## w-aluminium nitride, Ca_Al–Ca_Al pair, charge +1, spin 3/2, about C1 symmetry, nucleus: Al with 4 N at 1.85 to 1.90 Å, 3.54 Å from the atom with the most spin
hybrid DFT (HSE06) results
remark: the ground state is unsure; the isotropic part lacks core polarization
smallest-magnitude principal component of A(²⁷Al): -9.36 MHz
principal ²⁷Al hyperfine coupling of second-largest magnitude: -10.0 MHz
largest-magnitude principal component of A(²⁷Al): -10.3 MHz

## α-aluminium oxide, Ga_Al–C_O pair, charge 0, spin 1, about C1 symmetry, nucleus: Al with 5 O at 1.83 to 2.06 Å and 1 C at 2.08 Å, 2.08 Å from the atom with the most spin
hybrid DFT (HSE06) results
remark: the isotropic part lacks core polarization
smallest-magnitude principal component of A(²⁷Al): 27.0 MHz
principal ²⁷Al hyperfine coupling of second-largest magnitude: 27.2 MHz
largest-magnitude principal component of A(²⁷Al): 45.1 MHz